First-principles data

| compound | space group | case | functional | remark | highest phonon wavenumber at q = 0 (without LO–TO splitting) [cm⁻¹] |
|---|---|---|---|---|---|
| Al$_5$As$_2$P$_2$Sb | R3m, no. 160 | at 1.5 GPa | PBEsol | without LO-TO splitting | 454 |
| Ga2Al3Bi5 | I-4m2 | on the lattice of Ga2Al3Sb5 | PET-OMat-S+D3(BJ) (machine-learned potential) | without LO-TO splitting | 343 |
| InLaScSn | F$\bar{4}$3m, no. 216 | - | HSE06 | without LO-TO splitting | 137 |
| Mg4GeSn | R-3m | - | r2SCAN | without LO-TO splitting | 275 |